DFT results

SevenNet-l3i5 (machine-learned potential) run on Fe2 Mn1 Ni9 (P4/mmm), ε_biax = +3% in the (110) plane, all other strains zero finished: elastic strain energy = 24.75 meV/atom, half-trace of the in-plane stress tensor (compression negative) = 11.43 GPa
PET-OMAD-S (machine-learned potential) run on Al2 B2 N3 Sb1 (P3m1), under 15 GPa pressure finished: V/N = 10.3 Å^3/atom
DFT (PBE) run on Sn2LaTaO6 (C2/m) finished: E_form = -2.26 eV per atom
AM05 run on ordered NbAs0.5P0.5 (Imm2) finished: calculated VBM–CBM gap = 0.00 eV
DFT (PBEsol) run on Hf1 S1 Te1, 2D sheet finished: cell length a = 3.679 angstrom, b lattice parameter = 6.471 angstrom, average distance from each atom to its closest neighbor = 2.637 angstrom, vertical distance between the top and bottom atoms = 3.808 angstrom
MACE-MPA-0 (machine-learned potential) run on Au1 Pd1 Sb4 Sn4 (C222), -1.2% axial strain in the [010] direction finished: elastic strain energy = 0.539 meV/atom, uniaxial stress (tension positive) = -0.562 GPa
DFT (PBEsol) run on ordered LiCl0.75Br0.25 (C2/m), (001) plane strained biaxially by +1.5% finished: V/N = 17.5 Å^3/atom
DFT (PBE) run on PdNi3Si4 (Pmc21) finished: ρ = 6.325 g/cm^3, average distance from each atom to its closest neighbor = 2.318 angstrom, cell length a = 3.366 angstrom, b lattice parameter = 11.55 angstrom, cell length c = 5.330 angstrom, average of the 10 shortest interatomic distances from the Pd site = 2.594 angstrom
DFT (PBE) run on hexagonal tungsten carbide, (0001) plane strained biaxially by -1% finished: lowest Γ-point phonon frequency excluding acoustic modes (imaginary reported as negative) = 575.5 1/cm
DFT (PBEsol) run on 19H-silicon carbide finished: calculated VBM–CBM gap = 1.85 eV [experiment: SiC (α (wurtzite), P63mc): band gap = 3.3 eV (indirect)]
PET-OMat-S+D3(BJ) (machine-learned potential) run on Ga2 S3 Sb2 Te3 (Cm) finished: lowest Γ-point phonon frequency excluding acoustic modes (imaginary reported as negative) = 23.90 1/cm
HSE06 hybrid DFT run on La2 Mn1 S6 Ti1 (Fm-3m) finished: highest spin moment of any atom = 4.015 μB